formula  system  functional  remark  result
amorphous InGaO_x (In/Ga = 1/2)  O atom (bonded to 2 In and 1 Ga; 2.40 Å from the defect) at an O vacancy (charge +2; the missing O was bonded to 2 Ga; nearest metals Ga at 1.9 Å, Ga at 2.7 Å, Ga at 2.8 Å, In at 2.8 Å and Ga at 3.1 Å)  HSE06 on r²SCAN geometries  such values missed their lab check; a learned potential made the glass  ¹⁷O quadrupolar coupling constant C_Q 5.42 MHz
amorphous InGaO_x (In/Ga = 2/1)  O atom (bonded to 2 In and 1 Ga; 2.98 Å from the defect) at interstitial H (charge -1; as H on metal; nearest metals In at 1.9 Å, In at 1.9 Å, Ga at 2.3 Å, In at 3.2 Å and Ga at 3.3 Å)  LAK on r²SCAN geometries  such values missed their lab check; a learned potential made the glass; usually not the lowest form at this charge  ¹⁷O quadrupolar coupling constant C_Q 4.48 MHz
amorphous InZnO_x (In/Zn = 1/2)  O atom (bonded to 1 In and 2 Zn; to 1 In and 3 Zn without the defect; 2.98 Å from the defect) at interstitial H (charge -1; as a hydroxyl; nearest metals Zn at 2.5 Å, Zn at 2.7 Å, In at 2.8 Å, Zn at 2.8 Å and In at 3.1 Å)  HSE06 on r²SCAN geometries  such values missed their lab check; a learned potential made the glass; it may ionize in a larger cell; metals trap two of the electrons, and in HSE06 such forms are almost never as stable as charge +1; includes a lasting rearrangement of the glass  ¹⁷O quadrupolar coupling constant C_Q -1.52 MHz
amorphous InGaO_x (In/Ga = 3/1)  O atom (bonded to 4 In; 3.24 Å from the defect) at an O vacancy holding one H (charge -1; as H on metal; the missing O was bonded to 4 In; nearest metals In at 2.0 Å, In at 2.3 Å, In at 2.3 Å, In at 2.3 Å and In at 3.6 Å)  LAK on r²SCAN geometries  such values missed their lab check; a learned potential made the glass; it may ionize in a larger cell; metals trap two of the electrons, and in HSE06 such forms are almost never as stable as charge +1  ¹⁷O quadrupolar coupling constant C_Q -2.04 MHz
amorphous InGaO_x (In/Ga = 1/5)  O atom (bonded to 3 Ga; 3.07 Å from the defect) at an O vacancy holding one H (charge -1; as H on metal; the missing O was bonded to 3 Ga; nearest metals Ga at 1.6 Å, Ga at 1.8 Å, Ga at 2.5 Å, Ga at 3.4 Å and Ga at 3.6 Å)  HSE06 on r²SCAN geometries  such values missed their lab check; a learned potential made the glass; metals trap two of the electrons, and in HSE06 such forms are almost never as stable as charge +1  ¹⁷O quadrupolar coupling constant C_Q 5.22 MHz
InGaZnO4 in the amorphous state  O atom (bonded to 3 In; 3.11 Å from the defect) (the lower in coupling of 2 such) at an O vacancy with one H 2.6 Å away (charge -1; as H on metal; the missing O was bonded to 1 In, 1 Ga and 1 Zn; the metals nearest to the vacant site are In at 1.5 Å, Ga at 1.6 Å, Ga at 2.6 Å, Ga at 3.5 Å and Ga at 3.6 Å)  LAK on r²SCAN geometries  such values missed their lab check; a learned potential made the glass; the structure isn't a minimum in HSE06; metals trap two of the electrons, and in HSE06 such forms are almost never as stable as charge +1  ¹⁷O quadrupolar coupling constant C_Q 4.39 MHz
amorphous In-Ga-Zn oxide (In:Ga:Zn = 5:1:3)  O atom (bonded to 1 In, 1 Ga and 2 Zn; 3.50 Å from the defect) at interstitial H (charge -1; as H on metal; nearest metals In at 1.8 Å, In at 1.9 Å, Zn at 2.8 Å, Ga at 2.9 Å and Zn at 3.2 Å)  HSE06 on r²SCAN geometries  such values missed their lab check; a learned potential made the glass; usually not the lowest form at this charge  ¹⁷O quadrupolar coupling constant C_Q 2.18 MHz
amorphous GaZnO_x (Ga/Zn = 1/5)  O atom (bonded to 1 Ga and 3 Zn; 2.94 Å from the defect) at interstitial H (charge -1; as a hydroxyl; nearest metals Zn at 2.5 Å, Zn at 2.6 Å, Zn at 2.7 Å, Zn at 2.8 Å and Zn at 2.9 Å)  LAK on r²SCAN geometries  such values missed their lab check; a learned potential made the glass; metals trap two of the electrons, and in HSE06 such forms are almost never as stable as charge +1; includes a lasting rearrangement of the glass  ¹⁷O quadrupolar coupling constant C_Q -3.03 MHz
amorphous InZnO_x (In/Zn = 1/3)  O atom (bonded to 3 In and 1 Zn at 1.94 to 2.15 Å), undefected host, quenched structure no. 5  r²SCAN with semicore states  such values missed their lab check; a learned potential made the glass; the sign means little, as η is near 1  ¹⁷O quadrupolar coupling constant C_Q -2.02 MHz
amorphous In-Zn oxide (In:Zn = 1:1)  O atom (bonded to 3 In and 1 Zn; 2.58 Å from the defect) at an O vacancy (charge +2; the missing O was bonded to 2 In and 2 Zn; nearest metals Zn at 2.1 Å, In at 2.3 Å, Zn at 2.5 Å, In at 3.0 Å and In at 3.6 Å)  HSE06 on r²SCAN geometries  such values missed their lab check; a learned potential made the glass; includes a lasting rearrangement of the glass  ¹⁷O quadrupolar coupling constant C_Q 1.39 MHz
Ga2O3 in the amorphous state  O atom (neighbours Ga at 1.81 Å (which has 4 O), Ga at 1.85 Å (4 O), Ga at 2.01 Å (4 O); 2.46 Å from the defect) at an O vacancy with one H 2.1 Å away (charge -1; as H on metal; the missing O was bonded to 3 Ga; the metals nearest to the vacant site are Ga at 1.4 Å, Ga at 1.6 Å, Ga at 2.2 Å, Ga at 3.2 Å and Ga at 3.6 Å)  HSE06 on r²SCAN geometries  such values missed their lab check; a learned potential made the glass; metals trap two of the electrons; the sign means little, as η is near 1  ¹⁷O quadrupolar coupling constant C_Q -5.18 MHz; electric field gradient asymmetry parameter 0.98
In-Ga-Zn oxide (amorphous, 1:3:6 metal atomic ratio)  O atom (bonded to 1 Ga and 2 Zn; 3.99 Å from the defect) at interstitial H (charge +1; as a hydroxyl; nearest metals Zn at 2.4 Å, Zn at 2.4 Å, Zn at 2.6 Å, Ga at 2.8 Å and Zn at 2.8 Å)  LAK on r²SCAN geometries  such values missed their lab check; a learned potential made the glass; includes a lasting rearrangement of the glass; the sign means little, as η is near 1  ¹⁷O quadrupolar coupling constant C_Q -4.13 MHz
amorphous In-Zn oxide (In:Zn = 2:1)  O atom (bonded to 3 In and 1 Zn; 3.10 Å from the defect) at an O vacancy (charge 0; the missing O was bonded to 2 In and 1 Zn; nearest metals In at 1.5 Å, In at 1.9 Å, Zn at 2.1 Å, Zn at 3.6 Å and In at 3.6 Å)  r²SCAN  such values missed their lab check; a learned potential made the glass; includes a lasting rearrangement of the glass  ¹⁷O quadrupolar coupling constant C_Q 2.53 MHz; electric field gradient asymmetry parameter 0.58
In-Ga-Zn oxide (amorphous, 1:4:1 metal atomic ratio)  O atom (bonded to 1 In, 1 Ga and 1 Zn; to 1 In, 1 Ga and 2 Zn without the defect; 1.99 Å from the defect) at an O vacancy (charge +2; the missing O was bonded to 1 In and 3 Ga; nearest metals Ga at 2.1 Å, Ga at 2.2 Å, Ga at 2.3 Å, In at 2.5 Å and Ga at 3.1 Å)  LAK on r²SCAN geometries  such values missed their lab check; a learned potential made the glass; includes a lasting rearrangement of the glass  ¹⁷O quadrupolar coupling constant C_Q 4.90 MHz
In-Ga-Zn oxide (amorphous, 3:2:1 metal atomic ratio)  O atom (bonded to 2 In and 2 Zn; 3.68 Å from the defect) at an O vacancy (charge +2; the missing O was bonded to 2 In, 1 Ga and 1 Zn; nearest metals Ga at 2.0 Å, In at 2.1 Å, Zn at 2.2 Å, In at 2.2 Å and In at 3.4 Å)  LAK on r²SCAN geometries  such values missed their lab check; a learned potential made the glass  ¹⁷O quadrupolar coupling constant C_Q -1.67 MHz
amorphous GaZnO_x (Ga/Zn = 2/1)  O atom (bonded to 2 Ga and 1 Zn; 2.92 Å from the defect) at an O vacancy holding two H (charge 0; as two H on metals; the missing O was bonded to 2 Ga and 2 Zn; nearest metals Ga at 2.2 Å, Ga at 2.4 Å, Zn at 2.5 Å, Zn at 2.6 Å and Ga at 3.6 Å)  r²SCAN  such values missed their lab check; a learned potential made the glass  ¹⁷O quadrupolar coupling constant C_Q 3.45 MHz; electric field gradient asymmetry parameter 0.23